Calculated properties

We ran DFT (PBEsol) on hexagonal MoSi2 (+3% uniaxial strain along [0001], other dimensions held) (remark: doubtful: the gap is so narrow that the bands may be crossed or inverted) and found that its theoretical direct gap Eg,dir is 0.615 eV.
When magnesium gallium telluride (MgGa2Te4) (#42) is calculated with HSE12, the theoretical bandgap is 1.61 eV.
We ran DFT (PBEsol) on Ti2TaAlIr4Ru8 (#42) and found that its volume is 14.0 Å³/atom.
When Cd3ZnSeTe3 (#156) is calculated with DFT (PBEsol), the reciprocal of the direction-averaged inverse hole effective mass is 0.157 m_e, the Hill shear modulus is 15.60 GPa, the aggregate Young's modulus Y (VRH) is 41.97 GPa, the elastic stiffness c11 is 66.35 GPa and the elastic stiffness c12 is 36.12 GPa.
We ran DFT (PBEsol) on PtAuSn6 intermetallic (#148) and found that its K0 is 69 GPa.
We ran r2SCAN meta-GGA on PtPd5Ni6 intermetallic (#25) and found that its net magnetization is 0.58 μ_B/atom.
We ran DFT-LDA on Hf3SSe3Te2 (#156) (remark: doubtful: it includes the strain energy of another functional's geometry) and found that its E_form is -1.20 eV atom⁻¹.
We ran SevenNet-0 (machine-learned potential) on Ag2AsF8 (C2/m) (remark: doubtful: it includes the strain energy of another functional's geometry) and found that its E_form is -1.62 eV atom⁻¹.
We ran DFT (PBEsol) on K4WO5 (I4) (+1% biaxial strain in the (110) plane) and found that its volume is 17.7 Å³/atom.
When Sc2Ge2O7 (#12) (on the lattice of Sc2Si2O7) is calculated with r2SCAN meta-GGA, the reciprocal of the direction-averaged inverse hole effective mass is 1.674 m_e.
When Te2PtS6 (#12) (-0.75% uniaxial strain along [010]) is calculated with rev-vdW-DF2, the volume is 23.3 Å³/atom.
When Pb4Ga4GeS12 (#114) (+2.4% biaxial strain in the (001) plane) is calculated with HSE06 hybrid DFT (remark: without LO-TO splitting), the highest-frequency Γ mode without LO–TO splitting is 398 cm⁻¹.
We ran optB88-vdW on hexagonal MnFeGe (+3% uniaxial strain along [1-100]) and found that its DOS within ~0.2 eV of EF is 0.820 states/eV per atom, its spin polarization ratio near the Fermi energy is -24.79 % and its largest local magnetic moment (spin contribution) is 2.649 μ_B.
When La2MnAlO6 (R-3) is calculated with r²SCAN+rVV10, the net magnetization is 0.40 μ_B/atom.
We ran r²SCAN-L on magnesium copper scandium sulfide (Mg2CuScS4) (#25) (remark: doubtful: it includes the strain energy of another functional's geometry) and found that its energy relative to the I-42m ordering is 49.08 meV atom⁻¹.
We ran HSE06+D3 on N (Immm) and found that its me* is 2.13 m_e.
When iron silver oxide (FeAgO4) (#82) (+1.6% biaxial strain in the (100) plane) is calculated with r2SCAN meta-GGA, the DOS within ~0.2 eV of EF is 0.366 states/eV per atom and the largest local magnetic moment (spin contribution) is 1.101 μ_B.
When Ag2HfSO6 (#225) (at 2.5 GPa) is calculated with r²SCANh, the theoretical bandgap is 3.62 eV.
We ran HSE06 hybrid DFT on Pd6AuCu intermetallic (#123) and found that its K0 is 166 GPa.
We ran r2SCAN meta-GGA on MgCd3O4 (Pmmm) and found that its volume is 12.3 Å³/atom.
We ran r2SCAN meta-GGA on half-Heusler HfPtPb (remark: doubtful: two programs disagree under PBEsol) and found that its theoretical direct gap Eg,dir is 1.052 eV.
When Zr2MnCu intermetallic (#71) is calculated with MACE-MPA-0 (machine-learned potential), the E_form is -0.10 eV atom⁻¹.
We ran PET-OMat-S (machine-learned potential) on Pt2Ni3TiAl6 intermetallic (#38) and found that its Hill shear modulus is 41.94 GPa, its aggregate Young's modulus Y (VRH) is 115.0 GPa, its Poisson's ratio (Voigt–Reuss–Hill average) is 0.371, its longitudinal wave speed cL in a polycrystal is 5.114 km/s, its polycrystalline transverse sound velocity is 2.314 km/s and its Debye temperature (elastic) is 324.6 K.
We ran r2SCAN meta-GGA on CoCu3Al3 intermetallic (#160) and found that its DOS within ~0.2 eV of EF is 0.427 states/eV per atom, its spin polarization ratio near the Fermi energy is -35.07 % and its largest local magnetic moment (spin contribution) is 1.139 μ_B.